Simulation summary

Q: What does DFT-r2SCAN give for the recoil ejection of SiF from the surface of Si(100)-(2×1), with one Cl on each dimer atom, then modified (Cl replaced by F: 6.8 per nm²) (kick along the outward normal to the group SiF as a whole, which has 3 Si-Si bonds to the surface and whose Si lies 1.51 Å below the highest atom, 1.18 nm² cell at 0 K) (remark: on a coarse k-mesh that may miss the band edges)?
A: The theoretical band gap of the slab (before the kick) is 1.44 eV.

Q: What does ωB97M-V//ωB97X-D3(BJ) give for gaseous Rh(acac)(CO)⁺ (cation of: (acetylacetonato)(carbonyl)rhodium)?
A: The ground-state spin multiplicity is 2.

Q: What does BEEF-vdW on rescaled rev-vdW-DF2 geometries give for Mn in place of one Ir atom in the top plane of the Ir(111) surface (remark: the same calculation in rev-vdW-DF2 missed its lab check on pure metals)?
A: The substitution energy (Mn taken from a free Mn atom, Ir returned to solid Ir) is -4.02 eV and the segregation energy (from the like site 4.4 Å deep, negative if this site is favored) is -0.06 eV.

Task: estimate the r²SCAN+rVV10 on rescaled rev-vdW-DF2 geometries result for substitutional H at the Ni site 0.3 Å below the Ni/Si-terminated NiSi(111) surface (axes b < a < c, H sits at the side of the vacancy, whose formation is included) (remark: the same calculation in rev-vdW-DF2 missed its lab check on pure metals).
Answer: substitution energy (H taken from gaseous ½ H2, Ni returned to ferromagnetic solid Ni) 0.90 eV and segregation energy (from the like site 4.0 Å deep, negative if this site is favored) -1.61 eV

Task: estimate the HSE06 (partly with r²SCAN force constants) + T-matrix and Boltzmann transport result for Ag on Al's site in wurtzite AlN [P63mc] (charge -2, no free-carrier scattering, 1e20 defects/cm³, averaged over directions) (remark: the same calculation in r2SCAN missed its lab check on dopants that give free carriers; the defect's scattering is probably a little low; from a small supercell, whose images affect the defect strongly).
Answer: lattice thermal conductivity at 200 K 153 W/(m K), lattice thermal conductivity at 400 K 97.4 W/(m K) and lattice thermal conductivity at 600 K 72.5 W/(m K)

Task: estimate the DD-PBE0 result for an O vacancy in amorphous In-Zn oxide (In:Zn = 1:1) (162-atom sample no. 7, Fermi level at the conduction band minimum, against ½O2) (remark: a learned potential made the glass; not checked against measurements).
Answer: formation energy at the most stable site (charge +2) 1.95 eV and formation energy at the most stable site (charge 0) 2.32 eV

Task: estimate the RPBE//rev-vdW-DF2 result for the reaction cyclo[CH(O)CHCH2CH2CHCH]* → cyclo[CH(O)CHCH2CHCHCH]* + H* on Rh(211).
Answer: activation barrier from the adsorbed reactant 0.66 eV

Task: estimate the r²SCAN+rVV10 result for SiMe3(OH) adsorbed on Ru(0001), with a quarter layer of O in hcp hollows (2×2) (coverage 0.99 per nm², intact).
Answer: net Bader charge on the adsorbate 0.07 e and work function change on adsorption -0.99 eV

Task: estimate the LAK with a full core hole on r²SCAN geometries result for an O atom (neighbours Ga at 1.82 Å (which has 4 O), Zn at 1.95 Å (4 O), In at 2.23 Å (5 O)) in amorphous In-Ga-Zn oxide (In:Ga:Zn = 4:2:3) (defect-free, quenched sample 2, 1 eV broadening, energy scale calibrated to ZnO's measured peak) (remark: not checked against measurements; a learned potential made the glass).
Answer: peak cross-section of the O K-edge absorption (1st of 3 peaks) 1.08 Mb, peak cross-section of the O K-edge absorption (2nd of 3 peaks) 0.62 Mb and peak cross-section of the O K-edge absorption (3rd of 3 peaks) 0.41 Mb

Task: estimate the LAK on r²SCAN geometries result for an O atom (bonded to 4 Zn; 3.35 Å from the defect) at an O vacancy (charge 0; the missing O was bonded to 1 Ga and 2 Zn; nearest metals Ga at 1.5 Å, Zn at 1.6 Å, Zn at 2.6 Å, Ga at 2.9 Å and Zn at 3.7 Å) in amorphous InGaZnO_x (In/Ga/Zn molar ratio 1/3/6) (remark: such values missed their lab check; a learned potential made the glass; includes a lasting rearrangement of the glass).
Answer: quadrupole coupling C_Q of ¹⁷O -2.72 MHz

Task: estimate the DFT-r2SCAN result for the Σ57 (774)[1-10] symmetric tilt grain boundary in bcc Ta.
Answer: shortest Ta-Ta distance 2.52 Å

Q: What does rev-vdW-DF2 give for surface-bound SiN(CH3)2 on (10-11)-oriented hexagonal MoSi2 with silicon termination?
A: The shortest bond from adsorbate Si to surface Mo is 2.48 Å, the shortest bond from adsorbate Si to surface Si is 2.62 Å, the C-N bond length within the adsorbate is 1.46 Å and the N-Si bond length within the adsorbate is 1.71 Å.

Task: estimate the rev-vdW-DF2//r²SCAN+rVV10 result for the reaction O-SiH2I* + NH2 → O-SiHI* + NH3 (hydrogen abstraction by a radical; following O-H* + SiH2I2 → O-SiH2I* + HI; the grafted Si is bonded to one O of the surface) on α-cristobalite SiO2(101) at a hydroxyl coverage of 4.9 nm⁻² (one OH per silanol Si) (1.63 nm² cell) (remark: not checked against measurements).
Answer: reaction energy (from the separated reactants to the separated products) -1.07 eV, reaction energy (from the separated reactants to the adsorbed products, before desorption) -1.73 eV and desorption energy of the gaseous product 0.65 eV

Q: What does PBEsol ΔSCF on r²SCAN+rVV10 geometries give for a surface Ga atom (bonded to 5 O; 4.4 Å below the adsorbate-free surface's top heavy atom) beside intact adsorbed TiCl4 on a-InGaZnO4 functionalized with OH at 6.9 groups/nm² (coverage 0.86 per nm²) (remark: its lab check passed, but had no case like this; one small patch, and a learned potential made the glass; the surface is metastable, as it has a lower form; a bond of the surface opens)?
A: The core-level Ga 2p3/2 binding-energy shift (relative to the substrate's own line) is 0.39 eV.

Task: estimate the harmonic transition-state theory on optB88-vdW//rev-vdW-DF2 result for the reaction AlCpI2* → AlCpI* + I* on Al/Sc-terminated Al3Sc(111) (remark: the same calculation in rev-vdW-DF2 missed its lab check on barriers).
Answer: log10 of the forward rate constant in s⁻¹ (200 °C) 11.4, log10 of the forward rate constant in s⁻¹ (300 °C) 11.6, log10 of the forward rate constant in s⁻¹ (400 °C) 11.7, log10 of the backward rate constant in s⁻¹ (300 °C, per site at unit coverages) 10.9 and log10 of the reaction probability per collision from the gas (300 °C) 0.0

Q: What does DFT-r2SCAN give for the complex formed by a carbon atom occupying an oxygen lattice site and an oxygen monovacancy in monoclinic zirconium dioxide (in its lowest form at each charge) (remark: the supercell may bias an open shell's anisotropy; not checked against measurements)?
A: The slope of the formation energy with tensile biaxial strain in the (001) plane (charge -1, Fermi level at the valence band top) is -78 meV/% and the slope of the formation energy with tensile strain under uniaxial stress along [100] (charge -1, Fermi level at the valence band top) is -81 meV/%.